Simulation summary

Within vdW-DF3-opt2, Pt substituting for Au in BaAuCu (space group P-6m2) (1 in 8) (remark: doubtful: it includes the strain energy of another functional's geometry) is found to have a substitution energy of -0.17 eV.
Within HSE06, a Be atom occupying an Al lattice site (Be(Al)) (site 2 of 4) in Al7P2As5 (space group I-4m2) (sublattice concentration 1/14) (remark: doubtful: it includes the strain energy of another functional's geometry) is found to have a substitution energy of 1.89 eV.
Hf substituting for Ti (site 2 of 3) in Ti5Ru6Zn (space group C2/m) (1 in 10) was studied in optB88-vdW (remark: doubtful: it includes the strain energy of another functional's geometry), where its substitution energy equals -0.03 eV.
Within MACE-MPA-0 (machine-learned potential), a Lu atom occupying a Sc lattice site (Lu(Sc)) in Rh9HfSc2 (space group P4/mmm) (sublattice concentration 1/8) is found to have a substitution energy of 0.11 eV.
Within WC, Ta substituting for Zr (12-fold site) in Zr3Cu4Si4 (space group C2/m) (1 in 9) (remark: doubtful: it includes the strain energy of another functional's geometry) is found to have a substitution energy of 1.48 eV.
As substituting for Te (site 1 of 2) in Zn3SSeTe (space group Pm) (1 in 4) was studied in HSE06 (remark: doubtful: it includes the strain energy of another functional's geometry), where its substitution energy equals 1.32 eV.
Within SevenNet-l3i5 (machine-learned potential), Mn substituting for Pt (next to 3 Co, 7 Ni and 2 Pt) in Co2Pt3Ni4 (space group C2/m) (1 in 12) is found to have a substitution energy of 0.14 eV.
Within PBEsol, a Te atom occupying a Br lattice site (Te(Br)) (2-fold site) in ScNaRb2Br6 (space group I4/m) (sublattice concentration 1/30) is found to have a substitution energy of 3.13 eV.